Simulation summary

formula  space group  system  functional  remark  result
one adsorbed Mn atom on an Ir(100) substrate  -  -  r2SCAN+rVV10  this method missed its lab check on metal adatoms  E_ads (vs. isolated atom, negative = bound) -4.818 eV
hydroxylated α-cristobalite SiO2(101) (single silanols, 4.9 OH/nm²)  -  band of the antisymmetric C-H stretch of CH3 bonded to O (2 modes per cell) at the reacting site after the step O-HfCl3* + MeOH → O-HfCl2(OMe)* + HCl (earlier: HfCl4 binds at O-H and loses Cl as HCl), 1.6 nm² supercell  rev-vdW-DF2  not checked against measurements; the product may have lower forms  IR band intensity per simulation cell (electric field along the surface normal) 8.0 km/mol
gas-phase abstraction Ru(cod)(CO)3 + Cl → Ru(cyclo[CH2CH2CHCHCH2CHCHCH])(CO)3 + HCl  -  cod: 1,5-cyclooctadiene  ωB97X-D3(BJ)  -  C–H bond distance (reacting bond, first reactant) 1.10 Å; Mayer bond order of the reacting C-H bond in the first reactant 0.94; Hirshfeld partial charge on the Ru atom of the first reactant 0.27 e; Hirshfeld atomic charge of the carbon at the reaction centre in the first reactant -0.07 e
(In, Gd)-codoped AlN in the rocksalt structure (16.7% and 16.7% of cation sites, respectively)  -  fully relaxed, single Al32In8Gd8N48 SQS  r2SCAN+rVV10  -  unit-cell volume per cation site 21.15 Å^3
rutile germania  -  vanadium substituting for Ge  r2SCAN with HSE06 band edges  this method missed its lab check on levels  no-phonon line energy for electron trapping by the defect in charge state +1 2.42 eV; lattice reorganization energy λ (e⁻ capture, initial q = +1) 0.71 eV; mean phonon energy of the q → q − 1 electron-capture transition with q = +1 85 meV; lower-bound Huang-Rhys factor for capture of an electron by the defect with charge +1 8.4; classical barrier for electron capture by multiphonon emission at a center of charge +1 1.02 eV; emission linewidth at room temperature for electron capture by the +1 charge state 0.60 eV
a shorted capacitor of wurtzite Al0.67Sc0.33N (0001) between Ti-ended TiN(111) electrodes  -  8 cation planes thick, ordered alloy with zigzag chains of the rarer cation, rock-salt TiN strained to fit the film, abrupt single-domain model, with Sc in place of all the outermost cations at its top interface, polarized toward the top interface  r2SCAN+rVV10  not checked against measurements; the electrode is strained by up to 5.6%  P⊥ (E = 0, mid-film structure, vs. layered hexagonal) 109.6 μC/cm2; electric flux density at the center of the film 112.2 μC/cm2; out-of-plane strain εzz in the middle of the film (vs. bulk at the same in-plane lattice constants) 0.5 %
hydroxylated alpha-Al2O3 (0001) carrying 15.3 × 10¹⁴ bridging OH/cm²  -  band of the rock of CH3 bonded to Si (mixed with the antisymmetric Si-C stretch of CH3 bonded to Si; the 3rd highest in wavenumber of 3 such; 2 modes per cell) at the reacting site before the step O-SiMe3* + Al2Me6 → O-Al2Me5* + SiMe4 (earlier: SiMe3(NMe2) binds at O-H and loses NMe2 as HNMe2), 1.4 nm² supercell  r2SCAN+rVV10  -  proportion of the band due to the named motion 49 %
aluminum nitride  -  defect pair of Hf substituting for Al and Ca substituting for Al, charge -1, spin 1/2, about C1 symmetry, nucleus: Al with 4 N at 1.84 to 1.93 Å, 3.07 Å from the atom with the most spin  DD-PBE0 on HSE06 geometries  -  ²⁷Al CQ -3.86 MHz; ∫(ρ↑ − ρ↓) dV over the atom's Voronoi cell 0.117 electrons
zirconium diboride  P6/mmm  Mn in an interstitial position  r²SCAN  not checked against measurements; may not be converged with the cell's size; it pushes an atom of B off its site  solution energy of Mn relative to bulk Mn 8.02 eV
tetragonal SrTiO3  I4/mcm  Al on Ti's site next to interstitial H, charge 0  r²SCAN  -  q_Bader(O) for one atom 3.1 Å from the defect center -1.32 e; q_Bader(Ti) for one atom 3.2 Å from the defect center 2.26 e; 2-atom average of the O net atomic charge (Bader) at 3.6 Å from the defect center -1.31 e; q_Bader(O) for one atom 3.8 Å from the defect center -1.29 e; q_Bader(Sr) for one atom 4.2 Å from the defect center 1.62 e; q_Bader(O) for one atom 4.9 Å from the defect center -1.27 e
bare monoclinic HfO2(-111)  -  etch step *OH + *OH → *O + H2O(g) (H2O forming from OH and a neighbouring OH; once the site has reacted with 2 HF), 1.31 nm² cell  ωB97M-V//r2SCAN+rVV10  not checked against measurements; a higher saddle may lie on the way; the initial surface may have a lower form; the reference surface relaxed to a lower form; the saddle covers only a later part of the step  kinetic barrier 1.90 eV
amorphous indium gallium zinc oxide with an atomic ratio of In:Ga:Zn = 5:1:6  -  Zn atom (bonded to 4 O and 1 H; to 4 O without the defect; 1.72 Å from the defect) at interstitial H (charge -1; as H on metal; nearest metals Zn at 1.6 Å, Zn at 1.7 Å, In at 3.1 Å, In at 3.4 Å and Zn at 3.4 Å)  r²SCAN  such values missed their lab check; a learned potential made the glass; usually not the lowest form at this charge; includes a lasting rearrangement of the glass  ⁶⁷Zn quadrupolar coupling constant C_Q -13.3 MHz; asymmetry parameter η of the electric field gradient tensor 0.64
amorphous In-Ga oxide (In:Ga = 2:1)  -  O atom (bonded to 2 In and 1 Ga; 3.76 Å from the defect) at interstitial H (charge -1; as H on metal; nearest metals In at 1.9 Å, In at 1.9 Å, Ga at 2.3 Å, In at 3.2 Å and Ga at 3.3 Å)  LAK on r2SCAN geometries  such values missed their lab check; a learned potential made the glass; usually not the lowest form at this charge  nuclear quadrupole coupling constant C_Q of ¹⁷O 4.03 MHz
rhombohedral LAO  -  Bi substituting for Al, μ_tot(q = +2) = 0 μB, μ_tot(q = +1) = 1 μB  r²SCAN  one charge is never the lowest (negative U); from an extrapolated curve; such barriers missed their lab check, and real ones can be far lower  classical barrier for electron capture at charge state +2 (configuration-coordinate diagram) 0.11 eV
non-crystalline Ga2O3  -  O atom (bonded to 3 Ga; 3.70 Å from the defect) at an O vacancy holding one H (charge -1; as H on metal; the missing O was bonded to 3 Ga; nearest metals Ga at 1.7 Å, Ga at 1.9 Å, Ga at 2.1 Å, Ga at 3.1 Å and Ga at 3.3 Å)  r²SCAN  not checked against measurements; a learned potential made the glass; metals trap two of the electrons; includes a lasting rearrangement of the glass; without the cell's charged background, about 0.2 eV higher per unit of positive charge; with the core hole its sign may differ  O 1s binding energy shift without final-state effects, relative to the O average in the defect-free film 0.53 eV; defect-induced initial-state shift in the O 1s binding energy of the same atom 0.20 eV
SiH3N(CH3)2* dissociation into SiH2N(CH3)2* + H* on ScSi(010) (Sc/Si termination, c < a < b setting)  -  -  r2SCAN+rVV10//rev-vdW-DF2  not checked against measurements  reaction energy relative to isolated adsorbed species, without coadsorbate interactions -0.10 eV
pristine anatase TiO2(101)  -  reaction SiCl3* → SiCl2* + Cl* (further dissociation; following Si2Cl6 → SiCl3* + SiCl3*; the grafted Si is bonded to one O of the surface; SiCl3 = trichlorosilyl), surface cell area 1.16 nm²  transition-state theory on RPBE//r2SCAN+rVV10  not checked against measurements; other bonds change too  log10 of the rate constant in s⁻¹ from the start of the path at 100 °C -12.4; log10 of the rate constant in s⁻¹ from the start of the path at 200 °C -7.2; log10 of the rate constant in s⁻¹ from the start of the path at 300 °C -3.9; log10 of the rate constant in s⁻¹ from the start of the path at 400 °C -1.5
uncovered (111) face of aluminum  -  band of the Al-Cl stretch of Cl bonded to Al and Mo (mixed with the motion of the slab's own bonds; the lower in wavenumber of 2 such; 2 modes per cell) at the reacting site after the step MoCl4* → MoCl3* + Cl* (earlier: MoCl5 dissociates at its bond to Cl), 1.1 nm² supercell  r2SCAN+rVV10  such values missed their lab check in r2SCAN+rVV10; the product may have lower forms  intensity-weighted mean harmonic frequency 369 cm^-1
gaseous Ni(OH)(iPr-amd)  -  name: (N,N'-diisopropylacetamidinato)(hydroxo)nickel  G0W0@ωB97X-D3(BJ)//ωB97X-D3(BJ)  not checked against measurements  EB of occupied level 43 (numbered from the HOMO, degenerate levels grouped) 20.3 eV; EB of occupied level 44 (numbered from the HOMO, degenerate levels grouped) 22.4 eV; EB of occupied level 45 (numbered from the HOMO, degenerate levels grouped) 23.6 eV; EB of occupied level 46 (numbered from the HOMO, degenerate levels grouped) 23.6 eV; EB of occupied level 47 (numbered from the HOMO, degenerate levels grouped) 25.1 eV; EB of occupied level 48 (numbered from the HOMO, degenerate levels grouped) 26.9 eV
chlorine transfer to the surface (SiH3Cl* → SiH3* + Cl*) on Si-terminated NbSi2(10-12) with an initial Si adatom density of 13.7 nm⁻²  -  1.53 nm² surface supercell  RPBE//rev-vdW-DF2  the surface itself rearranges; the layer has a lower arrangement that the search missed  reverse activation barrier from the separately adsorbed products 1.70 eV
a-InZnO (In:Zn = 1:5)  -  Zn atom (neighbours O at 1.91, 1.94 and 1.96 Å; H at 1.67 Å; nearest metal Zn at 2.76 Å; 1.67 Å from the defect) at interstitial H (charge -1; as H on metal; nearest metals Zn at 1.7 Å, Zn at 1.7 Å, Zn at 1.9 Å, Zn at 3.1 Å and Zn at 3.2 Å)  r2SCAN ΔSCF  not checked against measurements; a learned potential made the glass; usually not the lowest form at this charge; without the cell's charged background, about 0.2 eV higher per unit of positive charge  Zn 2p core-level binding energy shift relative to the Zn average in the defect-free film 0.47 eV
initially clean GaAs(110) after adsorption of 13.3 Cl atoms per nm²  -  reaction 1/2 Cl2(g) → Cl(surface), surface unit cell of 1.35 nm²  r2SCAN+rVV10  this method missed its lab check on metals; a rebuilt layer, which a real surface needn't reach  average reaction energy from zero to this coverage -1.66 eV; mean ΔE_rxn from 11.8 nm⁻² up to this coverage -1.46 eV
shorted capacitor of wurtzite Al0.67Sc0.33N (0001) on Ti-ended TiN(111) and under W(110)  -  8 cation planes thick, ordered alloy with zigzag chains of the rarer cation, rock-salt TiN and bcc W strained to fit the film, abrupt single-domain model, polarized away from the top interface, at the interface that the polarization points away from  r2SCAN+rVV10  not checked against measurements; the bottom electrode is strained by up to 5.6%  interfacial separation (outermost film cations to first electrode plane) 2.57 Å; buckling Δz of the first electrode plane 0.25 Å; areal charge density σ of the nearer electrode half from Bader analysis 3.31 e/nm²; average Bader charge per N atom in the film's outermost N layer -2.00 e; maximum N–cation rumpling at the film's termination (positive for N outward) 0.91 Å
gallium(III) nitride  -  defect pair of O substituting for N and Li substituting for Ga, charge 0, spin 1/2, about Cs symmetry, nucleus: N with 4 Ga at 1.95 Å, 3.0 Å from the atom with the most spin  HSE06  -  integrated p spin density inside the atomic PAW sphere 0.034 electrons